DFT results

1. MoS2 (molybdenum(IV) sulfide), two-dimensional (2D) nanosheet, -1.5% uniaxial strain along a shortest lattice vector: PET-OMAD-S (machine-learned potential) lowest optical phonon frequency at Γ (imaginary shown as negative) 264.7 1/cm
2. MnCoNi2B4 (Pm): SevenNet-l3i5 (machine-learned potential) lowest optical phonon frequency at Γ (imaginary shown as negative) 151.6 1/cm
3. L12 Fe3Pt (Pm-3m, No. 221): SevenNet-0 (machine-learned potential) lowest optical phonon frequency at Γ (imaginary shown as negative) 78.23 1/cm
4. InGa5P3As3 (Pm, No. 6): MACE-MPA-0+D3(BJ) (machine-learned potential) lowest optical phonon frequency at Γ (imaginary shown as negative) 52.44 1/cm
5. InGaSe2 (R3m, No. 160), -0.8% biaxial strain in the (0001) plane: LDA lowest optical phonon frequency at Γ (imaginary shown as negative) 47.40 1/cm
6. ScGaAl2O6 (R3, No. 146), +3% biaxial strain in the (0001) plane: PBE lowest optical phonon frequency at Γ (imaginary shown as negative) 174.2 1/cm
7. Zn2CdO3 (Cmc21, No. 36), +3% biaxial strain in the (001) plane: PBE lowest optical phonon frequency at Γ (imaginary shown as negative) 78.92 1/cm
8. IrAl2 (P4/mmm, No. 123): MACE-MPA-0 (machine-learned potential) lowest optical phonon frequency at Γ (imaginary shown as negative) 161.8 1/cm
9. 1T-nickel ditelluride (P-3m1, No. 164): PBE+D3(BJ) lowest optical phonon frequency at Γ (imaginary shown as negative) 83.96 1/cm
10. zinc-blende cadmium(II) selenide, +1.5% biaxial strain in the (111) plane, other dimensions held: PET-OMat-S (machine-learned potential) lowest optical phonon frequency at Γ (imaginary shown as negative) 145.7 1/cm
11. HfZrO4 (P-4m2), +3.6% uniaxial strain along [001]: PBEsol lowest optical phonon frequency at Γ (imaginary shown as negative) 69.59 1/cm, average high-frequency dielectric constant 5.284
12. InGaAl2P4 (R3m, No. 160), -1% biaxial strain in the (0001) plane: GFN1-xTB (tight binding) lowest optical phonon frequency at Γ (imaginary shown as negative) 42.14 1/cm
13. YSc2N3 (P-3m1, No. 164), -2% uniaxial strain along [0001]: PBE lowest optical phonon frequency at Γ (imaginary shown as negative) 151.3 1/cm
14. ZnTiO3 (zinc metatitanate) (Pm-3m, No. 221), at 8 GPa: BLYP lowest optical phonon frequency at Γ (imaginary shown as negative) -299.9 1/cm
15. FeCo2Pt4 (R-3m, No. 166): PET-OMat-S (machine-learned potential) lowest optical phonon frequency at Γ (imaginary shown as negative) 38.74 1/cm
16. Hf8C5 (R-3m, No. 166): SevenNet-l3i5 (machine-learned potential) lowest optical phonon frequency at Γ (imaginary shown as negative) 104.4 1/cm